First-principles data

rhombohedral In4Al3P7 (space group R3m), O_P (site 4 of 7), sublattice concentration 1/21 / HSE06 hybrid DFT (remark: doubtful) / total spin magnetic moment of the cell: 0.500 μ_B / maximum site-projected spin moment: 0.022 μ_B